Computed values

According to MACE-MPA-0 (machine-learned potential), monoclinic In2NbSbO8 [Cm, no. 8] has an atomic volume of 14.8 A^3/atom.